Computed values

Within PBE, a sheet of NiOCl (cell parameters taken from CrOCl) is found to have a WF of 6.00 eV.